Calculated properties

Task: estimate the mBEEF result for Te substituting for V in Zn3V2O8 (space group Cmce) (1 in 4) (remark: doubtful: it includes the strain energy of another functional's geometry).
Answer: ΔE_sub 6.10 eV

Q: What does PBEsol give for Si replacing As (Si_As) (site 1 of 2) in Al8P3As2Sb3 (space group No. 8) (1-in-4 replacement)?
A: The ΔE_sub is 1.63 eV.

Task: estimate the MACE-MPA-0 (machine-learned potential) result for Cl replacing S (Cl_S) (site 5 of 8) in CdHg2Zn5S8 (space group No. 156) (1-in-24 replacement).
Answer: ΔE_sub -0.12 eV

Task: estimate the r2SCAN+SOC result for Nb substituting for Ti in TiTaWAl (space group F-43m) (1 in 8).
Answer: ΔE_sub 0.65 eV

Task: estimate the PBEsol result for Sn replacing Mg (Sn_Mg) (next to 2 Ca and 10 Mg) in CaMg14Hf (space group No. 187) (1-in-28 replacement).
Answer: ΔE_sub -0.96 eV

Q: What does MACE-MPA-0+D3(BJ) (machine-learned potential) give for As replacing S (As_S) in SbSI (antimony sulfoiodide) (space group No. 12) (1-in-12 replacement)?
A: The ΔE_sub is 1.41 eV.

Task: estimate the PET-OMat-S (machine-learned potential) result for Ba substituting for Ca in CaPdBN (space group P4/nmm) (1 in 16).
Answer: ΔE_sub 1.22 eV

Q: What does HSE06 give for Cl replacing O (Cl_O) in SrRu2O6 (space group No. 162) (1-in-18 replacement) (remark: doubtful: it includes the strain energy of another functional's geometry)?
A: The ΔE_sub is -3.52 eV.

Task: estimate the vdW-DF2 result for Pb substituting for Sb in Hf6InSb (space group Pm-3) (1 in 4).
Answer: ΔE_sub 0.74 eV

Task: estimate the MACE-MPA-0 (machine-learned potential) result for Zn substituting for Ti in geikielite (MgTiO3) (space group R-3) (1 in 8).
Answer: ΔE_sub 8.27 eV

Task: estimate the rMS-RPBEl result for Zr substituting for Ta (6-fold site) in Ta3ZnC2 (space group P63/mmc) (1 in 24) (remark: doubtful: it includes the strain energy of another functional's geometry).
Answer: ΔE_sub -0.60 eV

Q: What does r2SCAN+rVV10 give for Hg replacing Al (Hg_Al) in Ga3AlN2P2 (space group No. 38) (1-in-4 replacement) (remark: doubtful)?
A: The ΔE_sub is 3.22 eV.

Task: estimate the r2SCAN+rVV10 result for Rb replacing Ba (Rb_Ba) (site 2 of 2) in Ba2MnO3 (space group No. 15) (1-in-8 replacement) (remark: not the ground state; doubtful: it includes the strain energy of another functional's geometry).
Answer: ΔE_sub 1.96 eV

Task: estimate the MACE-MPA-0 (machine-learned potential) result for Bi substituting for V in A15 V3Pt (space group Pm-3n) (1 in 24).
Answer: ΔE_sub 2.27 eV

Q: What does PET-MAD-S 1.6 (machine-learned potential) give for vanadium replacing Sc (4-fold site) in Sc5Co2Te (space group No. 69) (1-in-20 replacement)?
A: The ΔE_sub is 0.25 eV.

Q: What does SCAN+rVV10 give for Ga substituting for Mg in MgTe (space group F-43m) (1 in 16)?
A: The ΔE_sub is 2.27 eV.

Q: What does HSE06 give for Sn replacing In (Sn_In) (site 2 of 2) in Y3Sc2In2N7 (space group No. 44) (1-in-4 replacement) (remark: doubtful: it includes the strain energy of another functional's geometry)?
A: The ΔE_sub is 0.71 eV.

Task: estimate the rVV10 result for Sb replacing Te (Sb_Te) in ZrNbSe2Te2 (space group No. 10) (1-in-8 replacement).
Answer: ΔE_sub 0.99 eV

Task: estimate the r2SCAN+SOC result for Sn replacing As (Sn_As) (site 2 of 4) in Ga8P3As4Sb (space group No. 6) (1-in-8 replacement) (remark: doubtful: it includes the strain energy of another functional's geometry).
Answer: ΔE_sub 1.79 eV

Q: What does PBEsol give for Hg replacing Cu (Hg_Cu) in Cu2ZnSnS4 (CZTS) (space group No. 121) (1-in-8 replacement)?
A: The ΔE_sub is 1.19 eV.

Task: estimate the r2SCAN+D3(BJ)-ATM result for Si replacing Al (Si_Al) (site 1 of 4) in Al7P6As (space group No. 44) (1-in-14 replacement).
Answer: ΔE_sub 2.07 eV

Q: What does PBEsol give for Zn replacing Tl (Zn_Tl) in Na2TlInS4 (space group No. 10) (1-in-4 replacement)?
A: The ΔE_sub is 0.12 eV.

Q: What does LDA give for Ir replacing Ru (Ir_Ru) in La5Ru3Al2 (space group No. 199) (1-in-12 replacement) (remark: doubtful: it includes the strain energy of another functional's geometry)?
A: The ΔE_sub is -0.92 eV.

Task: estimate the PET-OMat-S (machine-learned potential) result for Cu replacing Pt (Cu_Pt) in WRhPtNi (space group No. 119) (1-in-8 replacement).
Answer: ΔE_sub 1.08 eV

Q: What does BEEF-vdW give for Zn replacing Ru (Zn_Ru) in B2 ruthenium monosilicide (1-in-16 replacement) (remark: doubtful: it includes the strain energy of another functional's geometry)?
A: The ΔE_sub is 3.28 eV.

Q: What does r2SCAN give for N replacing S (N_S) (site 3 of 5) in ordered Zr0.6Ti0.4S2 (space group No. 2) (1-in-20 replacement) (remark: doubtful: it includes the strain energy of another functional's geometry)?
A: The ΔE_sub is 1.66 eV.

Q: What does r2SCAN give for Ti replacing Sc (Ti_Sc) in CsCl-type ScCo (1-in-16 replacement) (remark: doubtful)?
A: The ΔE_sub is -0.37 eV.

Task: estimate the r2SCAN result for Zr substituting for Y in MgYRh (space group P31m) (1 in 9).
Answer: ΔE_sub 0.55 eV

Q: What does PBEsol give for Hg replacing Zn (Hg_Zn) (site 2 of 3) in Sr2Zn4In3Ge (space group No. 21) (1-in-12 replacement)?
A: The ΔE_sub is -0.17 eV.

Q: What does HSE06 give for Cd replacing B (Cd_B) (site 2 of 5) in MgB7 (magnesium heptaboride) (space group No. 12) (1-in-56 replacement)?
A: The ΔE_sub is 7.05 eV.

Task: estimate the optB86b-vdW result for Mn replacing Cu (Mn_Cu) in Sr2Cu (space group No. 140) (1-in-8 replacement) (remark: doubtful: it includes the strain energy of another functional's geometry).
Answer: ΔE_sub 1.47 eV

Task: estimate the r2SCAN+rVV10 result for Sn replacing Sb (Sn_Sb) in FrNa2SbS4 (space group No. 121) (1-in-4 replacement).
Answer: ΔE_sub 0.62 eV